Calculated properties

formula	symmetry	method	modulus of rigidity [GPa]	Young's modulus [GPa]
Th2As2S	Pnma	r2SCAN+rVV10	41	106
lithium lanthanum nitride Li₃LaN₂	P-3m1	r2SCAN meta-GGA	67	164
thulium rhodium germanide Tm₂Rh₃Ge₅	C2/c	r2SCAN meta-GGA	25	72
KPdSe	P21/c	r2SCAN meta-GGA	9	23
Sc₂Co₃Ga intermetallic	P6₃/mmc	r2SCAN meta-GGA	56	146
RbSr₂CmSn₁₂O₁₆	P3	r2SCAN meta-GGA	19	48
TaGeAs	C2/m	r2SCAN meta-GGA	82	202
barium cadmium manganese oxide Ba₂CdMnO₄	P3₁21	r2SCAN+U	24	66